First-principles data

PtFe₃ (No. 223), Ni_Pt, 1 of 8 replaced
functional: PBEsol+DMFT
highest long-lived on-site d-electron moment in the paramagnetic (PM) phase: 2.223 μ_B
maximum instantaneous local moment of a d shell: 2.593 μ_B

filled β-manganese Co₂Mo₃N, Vac_Mo×, 24-atom supercell
functional: PBEsol+DMFT
highest long-lived on-site d-electron moment in the paramagnetic (PM) phase: 0.664 μ_B
maximum instantaneous local moment of a d shell: 1.782 μ_B

TiMnIrGe (F-43m), neutral Ir vacancy, 32-atom cell
functional: PBEsol+DMFT
highest long-lived on-site d-electron moment in the paramagnetic (PM) phase: 2.884 μ_B
maximum instantaneous local moment of a d shell: 3.181 μ_B

NbTa₃Pb₂Ba₂O₁₂ (No. 107)
functional: PBEsol+DMFT
highest long-lived on-site d-electron moment in the paramagnetic (PM) phase: 0.618 μ_B
maximum instantaneous local moment of a d shell: 1.669 μ_B
quasiparticle mass enhancement factor m*/mb: 1.281

Mn₂Cu₂Rb₂TeS₃ (No. 5)
functional: PBEsol+DMFT
remark: not the ground state
highest long-lived on-site d-electron moment in the paramagnetic (PM) phase: 4.720 μ_B
maximum instantaneous local moment of a d shell: 4.750 μ_B

Ti2ZnSn (I4/mmm)
functional: PBEsol+DMFT
highest long-lived on-site d-electron moment in the paramagnetic (PM) phase: 0.335 μ_B
maximum instantaneous local moment of a d shell: 1.703 μ_B
quasiparticle mass enhancement factor m*/mb: 1.368

PdTeI (No. 131)
functional: PBEsol+DMFT
highest long-lived on-site d-electron moment in the paramagnetic (PM) phase: 0.000 μ_B
maximum instantaneous local moment of a d shell: 0.758 μ_B
quasiparticle mass enhancement factor m*/mb: 1.016

Co₄ZrP₂ (No. 136), (001) surface, d_slab = 3.5 Å
functional: PBEsol+DMFT
highest long-lived on-site d-electron moment in the paramagnetic (PM) phase: 0.513 μ_B
maximum instantaneous local moment of a d shell: 1.496 μ_B

barium vanadium sulfide (No. 20), (110) surface, d_slab = 17.2 Å
functional: PBEsol+DMFT
highest long-lived on-site d-electron moment in the paramagnetic (PM) phase: 1.006 μ_B
maximum instantaneous local moment of a d shell: 1.887 μ_B
quasiparticle mass enhancement factor m*/mb: 2.995

niobium diarsenide (No. 12), Cr_Nb, 10% Cr-doped
functional: PBEsol+DMFT
highest long-lived on-site d-electron moment in the paramagnetic (PM) phase: 0.762 μ_B
maximum instantaneous local moment of a d shell: 2.223 μ_B

Mn₂HfMg₃N₆ (No. 12)
functional: PBEsol+DMFT
remark: not the ground state
highest long-lived on-site d-electron moment in the paramagnetic (PM) phase: 2.994 μ_B
maximum instantaneous local moment of a d shell: 3.234 μ_B

NiTaP (No. 62)
functional: PBEsol+DMFT
highest long-lived on-site d-electron moment in the paramagnetic (PM) phase: 0.000 μ_B
maximum instantaneous local moment of a d shell: 0.982 μ_B
quasiparticle mass enhancement factor m*/mb: 1.074

RuHf₂ (No. 123), (110) surface, d_slab = 4.5 Å
functional: PBEsol+DMFT
highest long-lived on-site d-electron moment in the paramagnetic (PM) phase: 0.061 μ_B
maximum instantaneous local moment of a d shell: 1.487 μ_B
quasiparticle mass enhancement factor m*/mb: 1.030

TiTaO4, (010) film, about 11 Å thick (on the ordered crystal's own axes), with Se for the outermost O
functional: PBEsol+DMFT
highest long-lived on-site d-electron moment in the paramagnetic (PM) phase: 0.915 μ_B
maximum instantaneous local moment of a d shell: 1.395 μ_B

FeBi₂TiO₆ (No. 146), Vac_O× (4-fold site), 30-atom supercell
functional: PBEsol+DMFT
highest long-lived on-site d-electron moment in the paramagnetic (PM) phase: 3.837 μ_B
maximum instantaneous local moment of a d shell: 3.868 μ_B

vanadium oxytrifluoride (No. 36), 2D sheet, 1-layer
functional: PBEsol+DMFT
highest long-lived on-site d-electron moment in the paramagnetic (PM) phase: 0.000 μ_B
maximum instantaneous local moment of a d shell: 1.385 μ_B

Ti₂WNbO₈ (No. 35), Vac_Ti× (site 1 of 2), 24-atom supercell
functional: PBEsol+DMFT
highest long-lived on-site d-electron moment in the paramagnetic (PM) phase: 0.093 μ_B
maximum instantaneous local moment of a d shell: 1.197 μ_B

VMoW₂S₈ (No. 44), P_S (site 3 of 4), 1 of 16 replaced
functional: PBEsol+DMFT
highest long-lived on-site d-electron moment in the paramagnetic (PM) phase: 0.281 μ_B
maximum instantaneous local moment of a d shell: 1.793 μ_B

Bi₂Ni₄Sb₂AsP₃ (No. 1)
functional: PBEsol+DMFT
highest long-lived on-site d-electron moment in the paramagnetic (PM) phase: 0.032 μ_B
maximum instantaneous local moment of a d shell: 1.022 μ_B
quasiparticle mass enhancement factor m*/mb: 1.102

CrSbS3 (Pnma), (001) surface, 12.5 Å film
functional: PBEsol+DMFT
highest long-lived on-site d-electron moment in the paramagnetic (PM) phase: 3.131 μ_B
maximum instantaneous local moment of a d shell: 3.339 μ_B

Ta2TiO6 (P42/mnm), (001) surface, 8.9 Å film
functional: PBEsol+DMFT
highest long-lived on-site d-electron moment in the paramagnetic (PM) phase: 0.020 μ_B
maximum instantaneous local moment of a d shell: 1.180 μ_B

diiron silicide (No. 164), (112̄0) surface, d_slab = 3.9 Å
functional: PBEsol+DMFT
highest long-lived on-site d-electron moment in the paramagnetic (PM) phase: 1.584 μ_B
maximum instantaneous local moment of a d shell: 2.215 μ_B
quasiparticle mass enhancement factor m*/mb: 3.603

NiPtPdCo₆ (No. 8)
functional: PBEsol+DMFT
highest long-lived on-site d-electron moment in the paramagnetic (PM) phase: 1.028 μ_B
maximum instantaneous local moment of a d shell: 1.699 μ_B
quasiparticle mass enhancement factor m*/mb: 2.510

Mn₂NbHf (No. 123), (110) surface, d_slab = 6.5 Å
functional: PBEsol+DMFT
highest long-lived on-site d-electron moment in the paramagnetic (PM) phase: 1.455 μ_B
maximum instantaneous local moment of a d shell: 2.420 μ_B
quasiparticle mass enhancement factor m*/mb: 2.228